Calculated properties

Calculations on a surface O atom (bonded to Si, and to V of the adsorbate; 0.1 Å above the adsorbate-free surface's top heavy atom) beside the adsorbed product of the step O-H* + VOCl3 → O-VOCl2* + HCl on (101) surface of α-cristobalite SiO$_{2}$ with a single-silanol density of 4.9 nm⁻² (adsorbed at an areal density of 0.61/nm²) with PBEsol ΔSCF on r²SCAN+rVV10 geometries (remark: its lab check passed, but had no case like this; the product may have lower forms) yield a core-level O 1s binding energy (from the vacuum level of the adsorbate-free surface, calibrated to one measured line) of 537.95 eV and a core-level O 1s binding-energy shift (relative to the substrate's own line) of 0.01 eV. Calculations on a surface O atom (bonded to H and Al, and to In of the adsorbate; level with the adsorbate-free surface's top heavy atom) beside intact adsorbed InMe3 on amorphous Al2O3 with 7.2 OH per nm² (coverage 0.90 per nm²) with HSE06 ΔSCF on r²SCAN+rVV10 geometries (remark: its lab check passed, but had no case like this; one small patch, and a learned potential made the glass; the surface is metastable, as it has a lower form; at best metastable, as a reacted form is lower; a bond of the surface opens) yield a core-level O 1s binding energy (from the vacuum level of the adsorbate-free surface, calibrated to one measured line) of 536.87 eV and a core-level O 1s binding-energy shift (relative to the substrate's own line) of 0.88 eV. Calculations on an O atom (in C6H15O3Si; bonded to C and Si) of the adsorbed product of the step O-H* + Si(OEt)4 → O-Si(OEt)3* + EtOH on hydroxylated monoclinic HfO2(-111), with 2.3 terminal OH and 2.3 bridging OH per nm² (coverage 0.76 per nm²) with HSE06 ΔSCF on r²SCAN+rVV10 geometries (remark: its lab check passed, but had no case like this; the product may have lower forms) yield a core-level O 1s binding energy (from the vacuum level of the adsorbate-free surface, calibrated to one measured line) of 536.40 eV and a core-level O 1s binding-energy shift (relative to the substrate's own line) of 1.20 eV.